crystal; case; theory; remark; quadrupole coupling C_Q of ¹⁷O [MHz]
amorphous InGaZnO4 (cooled at 270 K/ps); O atom (bonded to 2 Ga and 1 Zn at 1.84 to 1.94 Å), defect-free, quenched sample 6; LAK on r2SCAN geometries; "such values missed their lab check; a learned potential made the glass"; 5.13